MgB2F8 [C2/m] by rVV10 -> shear modulus (Hill average) 20.42 GPa, Young's modulus (Hill average) 46.70 GPa, Poisson's ratio (Hill average) 0.144
MgHg2ZnS4 [P3m1] by PBEsol -> shear modulus (Hill average) 18.55 GPa, Young's modulus (Hill average) 50.61 GPa, elastic constant C11 85.43 GPa, elastic constant C12 50.77 GPa
HgCd5Se6 [P31m] by r2SCAN -> shear modulus (Hill average) 14.54 GPa, Young's modulus (Hill average) 39.85 GPa, energy of mixing from CdSe and HgSe in the P63mc structure 2.342 meV/atom, Poisson's ratio (Hill average) 0.371, longitudinal speed of sound in a polycrystal 3.466 km/s, transverse speed of sound in a polycrystal 1.571 km/s
In2Ga2P3As [Cmm2] by PET-OMat-S+D3(BJ) (machine-learned potential) -> shear modulus (Hill average) 35.23 GPa, Young's modulus (Hill average) 90.33 GPa, Poisson's ratio (Hill average) 0.282, Vickers hardness (empirical estimate) 5.319 GPa, longitudinal speed of sound in a polycrystal 4.943 km/s, transverse speed of sound in a polycrystal 2.723 km/s
InY4Se3 [I4/mmm] by PET-MAD-S 1.6 (machine-learned potential) -> shear modulus (Hill average) 35.15 GPa, Young's modulus (Hill average) 90.79 GPa, elastic constant C11 165.6 GPa, elastic constant C12 26.96 GPa, elastic constant C13 26.32 GPa, elastic constant C33 162.9 GPa
ScMgNO [P4/mmm] by HISS -> shear modulus (Hill average) 155.9 GPa, Young's modulus (Hill average) 371.1 GPa, elastic constant C11 420.1 GPa, elastic constant C12 62.47 GPa, elastic constant C13 113.2 GPa, elastic constant C33 376.6 GPa
MgZnSi2Sb2As2 [C2] by HSE06 -> shear modulus (Hill average) 32.18 GPa, Young's modulus (Hill average) 81.74 GPa, energy of mixing from MgSiSbAs and ZnSiSbAs in the I212121 structure 9.641 meV/atom, Poisson's ratio (Hill average) 0.270, longitudinal speed of sound in a polycrystal 4.829 km/s, transverse speed of sound in a polycrystal 2.711 km/s
KTaO3 [Pm-3m] by PBEsol -> shear modulus (Hill average) 128.8 GPa, Young's modulus (Hill average) 319.1 GPa, Poisson's ratio (Hill average) 0.239, longitudinal speed of sound in a polycrystal 7.321 km/s, transverse speed of sound in a polycrystal 4.287 km/s, elastic Debye temperature 606.5 K; vs measured: shear modulus 124 GPa, Young's modulus 316 GPa, Poisson's ratio 0.27, Debye temperature 594 K (cubic perovskite, from elastic constants, low-temperature limit)
Ga2Rh4La3 [C2/m] by PET-OMat-S (machine-learned potential) -> shear modulus (Hill average) 17.71 GPa, Young's modulus (Hill average) 49.79 GPa, Poisson's ratio (Hill average) 0.406, longitudinal speed of sound in a polycrystal 3.670 km/s, transverse speed of sound in a polycrystal 1.460 km/s, elastic Debye temperature 177.1 K
Al12NiCo [P-1] by MEAM (force field) -> shear modulus (Hill average) 36.87 GPa, Young's modulus (Hill average) 97.07 GPa, highest zone-centre vibration of the computed cell 387.3 cm⁻¹, energy of mixing from NiAl6 and CoAl6 in the C2/m structure 0.527 meV/atom, Poisson's ratio (Hill average) 0.317, longitudinal speed of sound in a polycrystal 6.340 km/s
Ir3ZrMg2 [Cmmm] by PET-OMAD-S (machine-learned potential) -> shear modulus (Hill average) 89.16 GPa, Young's modulus (Hill average) 227.7 GPa, Poisson's ratio (Hill average) 0.277, longitudinal speed of sound in a polycrystal 4.756 km/s, transverse speed of sound in a polycrystal 2.641 km/s, elastic Debye temperature 351.2 K
VCrFe [P4/nmm] by PET-OMat-S (machine-learned potential) -> shear modulus (Hill average) 88.54 GPa, Young's modulus (Hill average) 228.6 GPa, elastic constant C11 309.3 GPa, elastic constant C12 131.4 GPa, elastic constant C13 108.2 GPa, elastic constant C33 326.8 GPa
Al2AsSb [P3m1] by PET-OMat-S+D3(BJ) (machine-learned potential) -> shear modulus (Hill average) 31.23 GPa, Young's modulus (Hill average) 80.15 GPa, elastic constant C11 105.2 GPa, elastic constant C12 43.50 GPa, elastic constant C13 32.80 GPa, elastic constant C33 126.1 GPa
PbSnCs2Se6 [P1] by PET-OMAD-S (machine-learned potential) -> shear modulus (Hill average) 7.24 GPa, Young's modulus (Hill average) 18.59 GPa, highest zone-centre vibration of the computed cell 238.4 cm⁻¹, Poisson's ratio (Hill average) 0.284, longitudinal speed of sound in a polycrystal 2.181 km/s, transverse speed of sound in a polycrystal 1.198 km/s
GaNi2La2 [C2/c] by PET-OMat-S (machine-learned potential) -> shear modulus (Hill average) 20.08 GPa, Young's modulus (Hill average) 54.92 GPa, Poisson's ratio (Hill average) 0.368, longitudinal speed of sound in a polycrystal 3.591 km/s, transverse speed of sound in a polycrystal 1.643 km/s, elastic Debye temperature 200.6 K
NiCoMn2 [C2/m] by MEAM (force field) -> shear modulus (Hill average) 58.55 GPa, Young's modulus (Hill average) 157.1 GPa, highest zone-centre vibration of the computed cell 264.8 cm⁻¹, energy of mixing from MnCo and MnNi in the Pmma structure 0.500 meV/atom, Poisson's ratio (Hill average) 0.342, longitudinal speed of sound in a polycrystal 5.465 km/s
TaCo2In [Fm-3m] by PET-OMat-S (machine-learned potential) -> shear modulus (Hill average) 84.83 GPa, Young's modulus (Hill average) 220.1 GPa, elastic constant C11 264.9 GPa, elastic constant C12 139.1 GPa, elastic constant C44 103.7 GPa, Poisson's ratio (Hill average) 0.297
PbNa2I4 [Cmmm] by PBEsol -> shear modulus (Hill average) 6.60 GPa, Young's modulus (Hill average) 16.56 GPa, Poisson's ratio (Hill average) 0.254
GaRh2V [I4/mmm] by MACE-MPA-0 (machine-learned potential) -> shear modulus (Hill average) 79.43 GPa, Young's modulus (Hill average) 210.2 GPa, elastic constant C11 264.6 GPa, elastic constant C12 153.3 GPa, elastic constant C13 167.7 GPa, elastic constant C33 279.4 GPa
Ag3RbTe2 [C2/m] by MACE-MPA-0 (machine-learned potential) -> shear modulus (Hill average) 6.24 GPa, Young's modulus (Hill average) 15.87 GPa, elastic constant C11 21.73 GPa, elastic constant C12 8.38 GPa, elastic constant C13 8.08 GPa, elastic constant C33 14.05 GPa
In5SbP2S3 [Pmm2] by PET-OMat-S (machine-learned potential) -> shear modulus (Hill average) 14.79 GPa, Young's modulus (Hill average) 38.28 GPa, highest zone-centre vibration of the computed cell 344.4 cm⁻¹, energy of mixing from In5Sb3S3 and In5P3S3 in the Pmm2 structure 14.71 meV/atom, Poisson's ratio (Hill average) 0.294, longitudinal speed of sound in a polycrystal 3.407 km/s
Na4Rb2AsP [Pmm2] by PET-MAD-S 1.6 (machine-learned potential) -> shear modulus (Hill average) 10.17 GPa, Young's modulus (Hill average) 25.40 GPa, highest zone-centre vibration of the computed cell 224.8 cm⁻¹, energy of mixing from RbNa2P and RbNa2As in the Pmmn structure 1.000 meV/atom, Poisson's ratio (Hill average) 0.249, longitudinal speed of sound in a polycrystal 3.466 km/s
Ag4Pt5 [I4/mmm] by PET-OMAD-S (machine-learned potential) -> shear modulus (Hill average) 53.23 GPa, Young's modulus (Hill average) 146.2 GPa, elastic constant C11 289.4 GPa, elastic constant C12 126.8 GPa, elastic constant C13 161.9 GPa, elastic constant C33 244.3 GPa
AgCuPd6Fe2 [Cm] by PET-OMat-S (machine-learned potential) -> shear modulus (Hill average) 39.27 GPa, Young's modulus (Hill average) 107.8 GPa, highest zone-centre vibration of the computed cell 231.0 cm⁻¹, Poisson's ratio (Hill average) 0.373, longitudinal speed of sound in a polycrystal 4.312 km/s, transverse speed of sound in a polycrystal 1.941 km/s